Computed values

rev-vdW-DF2 gives Hf2SnGeO8 in Cmmm, orthorhombic (biaxial ε∥ = -0.75%, (010) plane) an electron effective mass of 0.36 m_0. DFT-LDA predicts that GaAl4Sb5 in R3m (+1.5% biaxial strain in the (0001) plane, other dimensions held) has an electron effective mass of 0.06 m_0. GGA-PBE predicts that Si2TeO3 in C2, monoclinic has an electron effective mass of 0.50 m_0. GGA-PBE gives Sr2ZrHfO6 in Pmm2, orthorhombic an electron effective mass of 0.58 m_0. r2SCAN meta-GGA predicts that GaAl3N4 in P-4m2, tetragonal (biaxial ε∥ = -3.6%, (110) plane) has an electron effective mass of 0.38 m_0. optB88-vdW predicts that BiSbS3 in C2 (+2% biaxial strain in the (001) plane) has an electron effective mass of 0.35 m_0. r2SCAN meta-GGA predicts that GeBi2Sb2Te7 in P3m1, trigonal (remark: doubtful: the result may have an error that comes from the set-up or the analysis) has an electron effective mass of 0.11 m_0. GLLB-SC predicts that BaPbZr2O6 in P4/mmm, tetragonal (ε_[110] = -4.5%, uniaxial) (remark: doubtful) has an electron effective mass of 0.54 m_0. DFT-LDA predicts that In3GaSe3S in P3m1, trigonal (biaxial ε∥ = -1.5%, (0001) plane) has an electron effective mass of 0.09 m_0. GGA-PBEsol gives AlGaAs2 in P3m1 an electron effective mass of 0.07 m_0. mBJ gives perovskite mercury titanate in R-3c, rhombohedral an electron effective mass of 0.64 m_0. PBE+D3(BJ) predicts that AuInCl4 in R-3m, rhombohedral has an electron effective mass of 0.73 m_0. TPSS predicts that an isolated sheet of InS (indium monosulfide) (uniaxially strained in-plane by +1.5%, normal to a shortest lattice vector, remaining dimensions unchanged) has an electron effective mass of 0.25 m_0. GGA-PBE gives an isolated sheet of InSe (indium monoselenide) (uniaxially strained in-plane by +2.4%, normal to a shortest lattice vector, remaining dimensions unchanged) an electron effective mass of 0.18 m_0. r2SCAN meta-GGA predicts that KSrCO3F in P-6m2 (+1.5% uniaxial strain along [0001]) has an electron effective mass of 0.61 m_0. r2SCAN meta-GGA gives magnesium metagermanate ilmenite (ε_[11-20] = +1.5%, uniaxial) an electron effective mass of 0.36 m_0.